Crystal & Space group & Case & Theory & Result \\
\hline
W-Pt compound WPt$_8$ & I4/mmm, No. 139 & Ag at the Pt position (next to 10 Pt and 2 W), site fraction 1/24 & r2SCAN & lattice constant a 8.384 Å; c 3.925 Å; average distance from the impurity site to the 12 nearest atoms 2.789 Å; volume change per atom 0.365 % \\
Hf-Ag-Zn compound Hf$_2$AgZn$_2$ & P4/mbm, No. 127 & - & r2SCAN & lattice constant a 6.700 Å; c 3.954 Å \\
Ge1 H2 K3 N1 O3 & P$\bar{1}$, No. 2 & Si at the Ge position, site fraction 1/4 & HSE06 & lattice constant a 6.368 Å; unit cell dimension b 6.691 Å; c 7.214 Å; average distance from the impurity site to the 4 nearest atoms 1.672 Å; volume change per atom -1.165 % \\
Nb-Rh-Au compound Nb$_6$RhAu & Pm$\bar{3}$, No. 200 & - & r2SCAN & lattice constant a 5.181 Å \\
Hf4ZnGaN2 & P-6m2 & Cd substituting for Zn, 1 in 4 & r2SCAN & lattice constant a 3.219 Å; c 13.91 Å; average distance from the impurity site to the 12 nearest atoms 3.086 Å; volume change per atom 1.083 % \\
Mg-Pd-Sn compound MgPd$_4$Sn$_2$ & R$\bar{3}$m, No. 166 & Ni at the Pd position (5-fold site), site fraction 1/16 & r2SCAN & lattice constant a 4.449 Å; c 21.83 Å; average distance from the impurity site to the 5 nearest atoms 2.615 Å; volume change per atom -0.822 % \\
Hf-Ti-Au-Cu compound HfTiAuCu & P4mm, No. 99 & Co at the Cu position, Co doping level: 25% & r2SCAN & lattice constant a 3.290 Å; c 6.138 Å; average distance from the impurity site to the 9 nearest atoms 2.755 Å; volume change per atom -0.656 % \\
antiferroelectric PbZrO$_3$ & - & Ge at the Pb position (8-fold site), site fraction 1/8 & HSE06 & lattice constant a 5.899 Å; unit cell dimension b 11.79 Å; c 8.190 Å; average distance from the impurity site to the 8 nearest atoms 2.668 Å; volume change per atom -0.609 % \\